First-principles data

| compound | space group | case | functional | remark | largest on-site spin moment [μB] |
|---|---|---|---|---|---|
| Ag2MnCl5 | P1 | - | DFT (PBEsol) | - | 3.476 |
| trigonal FeMnSi | P3m1, #156 | - | MS0 | not the ground state | 2.015 |
| monoclinic Mo2CaO6 | C2/m, #12 | - | BLYP | - | 0.806 |
| triclinic VCsSSe2 (010) surface | P-1, #2 | 19.7 Å slab | r2SCAN+rVV10 | - | 1.445 |
| Sr2CoNbO6 | Fm-3m | Sn substituting for Co, 1 in 4 | DFT (r2SCAN) | - | 2.978 |
| trigonal MnNaCs2H6 | P-3m1, #164 | - | vdW-DF-cx | - | 2.054 |
| LiVSi2O6 | C2/c | (001) surface, 9.9 Å film | DFT (r2SCAN) | - | 1.598 |
| rhombohedral GdKS2 | R-3m, #166 | - | DFT (r2SCAN) | - | 7.003 |